Simulation summary

bixbyite indium oxide, N_O, net spin 0 μB at charge +1 and 1 μB at charge 0 by DFT-r2SCAN (remark: one charge is never the lowest (negative U); one vibration describes it poorly; such barriers missed their lab check, and real ones can be far lower) -> ΔEb for electron capture, q = +1 (classical, from potential energy curves along the configuration coordinate) 0.48 eV
hydrogenated amorphous silicon carbide (SiC:H) with 42% H (modelled as Si40C44H60), reaction Si-Si + H2S → Si-SH + H-Si of one molecule with one Si-Si bond, at one 2.21 Å bond picked for a low transition state, with the attacked Si bonded to 1 H, 2 C and 1 Si, and the leaving Si to 3 C and 1 Si at angles of 88°, 100° and 115° to the bond by PBE0-D3(BJ) on r2SCAN+rVV10 geometries (remark: the glass is a bond-switching model; the attacked bond doesn't fully break) -> theoretical transition-state band gap at Γ 4.16 eV, theoretical Γ-point band gap of the product supercell 4.30 eV
indium zinc oxide (amorphous, 1 In per 2 Zn), Zn atom (bonded to 5 O; 2.53 Å from the defect) at interstitial H (charge +1; as a hydroxyl; nearest metals Zn at 2.4 Å, Zn at 2.5 Å, Zn at 2.6 Å, Zn at 2.7 Å and In at 2.7 Å) by LAK on r2SCAN geometries (remark: such values missed their lab check; a learned potential made the glass) -> ⁶⁷Zn quadrupolar coupling constant C_Q 23.1 MHz
the reaction SiHCl3* → SiCl3* + H* on Si-terminated tetragonal MoSi2(112) precovered with 6.5 Br per nm², 1.24 nm² cell by RPBE//rev-vdW-DF2 (remark: the layer has a lower arrangement that the search missed; the surface itself rearranges; counts from the reactant's rearranged layer; the top may be too high, as its layer is in a higher form than the reactant's; it binds differently on the clean surface) -> change in apparent activation energy relative to the clean surface, both measured from the gas phase 1.95 eV
zinc blende indium phosphide (No. 216), As_In, charge +1, 1 unpaired electron, no free-carrier scattering, 1e20 defects/cm³ by PBEsol (partly with r2SCAN force constants) + T-matrix and Boltzmann transport (remark: the same calculation in r2SCAN missed its lab check on dopants that give free carriers; leaves out scattering by the defect's spin or reorientation; from a small supercell, whose images affect the defect strongly) -> mean phonon-defect scattering rate τ⁻¹ at 0.5 THz from the mass perturbation VM alone 0.0072 ns⁻¹, mean phonon-defect scattering rate τ⁻¹ at 1 THz from the mass perturbation VM alone 0.16 ns⁻¹, mean phonon-defect scattering rate τ⁻¹ at 1.5 THz from the mass perturbation VM alone 1.7 ns⁻¹, mean phonon-defect scattering rate τ⁻¹ at 2 THz from the mass perturbation VM alone 13 ns⁻¹, mean phonon-defect scattering rate τ⁻¹ at 3 THz from the mass perturbation VM alone 11 ns⁻¹
ordered Hf0.5Zr0.5O2 (No. 7), S_O, on the O site with 2 Hf + 1 Zr neighbours at a mean 2.11 Å, net spin 0 μB at charge +4 and 1 μB at charge +3, in a metastable form at charge +4 by HISS (remark: it has rearranged away from the named sites; one charge is never the lowest (negative U); this method missed its lab check) -> (+4/+3) transition level above the valence band 2.50 eV, (+4/+3) transition level below the conduction band 4.00 eV
reaction Ru(EtCp)(dmpd)* → Ru(CH3C(CH)CHC(CH2)CH3)(EtCp)* + H* on Ru(10-15) precovered with 5.9 CO per nm², 1.69 nm² cell, dmpd: 2,4-dimethylpentadienyl by harmonic transition-state theory on optB88-vdW//rev-vdW-DF2 (remark: the same calculation in rev-vdW-DF2 missed its lab check on clean surfaces' barriers; the barrier may be too high, as the path starts above the reactants' lowest state; any barrier to entering the layer is left out; may be too fast, as any rise to the separated fragments isn't counted) -> log10 of the reactive sticking probability at 300 °C, assuming no blocking by the layer 0.0
cubic yttrium oxide (No. 206), H_i–Va_Y complex, charge -1, spin 1/2, on the Y site with 6 O at a mean 2.28 Å, about C1 symmetry, nucleus: O with 3 Y at 2.15 to 2.19 Å, 3.25 Å from the atom with the most spin, mean of 2 alike by r2SCAN on HSE06 geometries (remark: this charge is never the stable one) -> electric quadrupole interaction constant eQV_zz/h of O-17 -1.87 MHz, Voronoi atomic spin population ρ 0.037 electrons